Computed values

At the HSE06 level, Zn on Al's site next to Zr on Al's site in α-Al2O3 in R-3c (in its lowest form at each charge) (remark: its two charges lie on unlike sites or axes; not checked against measurements) shows a transition level ε(+/0) measured from the VBM of 0.59 eV, a pressure dependence of the (+1/0) level above EV, d(ET − EV)/dP of -1 meV/GPa and a shift per unit pressure of the (+1/0) trap depth measured from the conduction band edge, EC − ET of 52 meV/GPa.